First-principles data

optB88-vdW run on TiWAlC (space group P-3m1), on the lattice of TiCrAlC finished: N(E) within ~0.2 eV of E_F = 0.317 states/eV per atom
r²SCAN+D3(BJ) run on HP1-SiS2, -3.6% uniaxial strain along [001] finished: electron effective mass = 0.62 m_e